Simulation summary

Task: estimate the PBEsol+SOC result for the Sc-Fe-Ru compound Sc2FeRu (P4/mmm) (remark: doubtful: the cell and its end members may not have kept one structure).
Answer: formation energy referenced to the Pm-3m phases of ScFe and ScRu 0.067 meV atom⁻¹